Computed values

[LAK on r2SCAN geometries] a-InGaZnO₄ (low density, 5.53 g/cc), Ga atom (bonded to 4 O at 1.83 Å), no defects, quench #8 (remark: such values missed their lab check; a learned potential made the glass): quadrupole interaction constant C_Q of the ⁷¹Ga nucleus = -12.0 MHz
[LAK on r2SCAN geometries] a-In-Ga-O (cation ratio In:Ga = 1:2), Ga atom (bonded to 4 O; 3.66 Å from the defect) at an O vacancy (charge 0; the missing O was bonded to 4 In; nearest metals In at 1.9 Å, In at 2.1 Å, In at 2.2 Å, Ga at 3.3 Å and In at 3.6 Å) (remark: such values missed their lab check; a learned potential made the glass): quadrupole interaction constant C_Q of the ⁷¹Ga nucleus = 19.8 MHz
[HSE06 on r2SCAN geometries] amorphous Ga-Zn oxide (Ga:Zn = 1:2), Ga atom (bonded to 4 O; 3.69 Å from the defect) at an O vacancy holding one H (charge +1; as H on metal; the missing O was bonded to 2 Ga and 2 Zn; nearest metals Ga at 1.7 Å, Zn at 2.5 Å, Zn at 2.7 Å, Zn at 3.4 Å and Ga at 3.6 Å) (remark: such values missed their lab check; a learned potential made the glass; includes a lasting rearrangement of the glass): quadrupole interaction constant C_Q of the ⁷¹Ga nucleus = 29.8 MHz
[LAK on r2SCAN geometries] amorphous In-Ga-Zn oxide (In:Ga:Zn = 1:2:1), Ga atom (bonded to 5 O at 1.86 to 2.01 Å), defect-free, quenched sample 3 (remark: such values missed their lab check; a learned potential made the glass): quadrupole interaction constant C_Q of the ⁷¹Ga nucleus = 8.1 MHz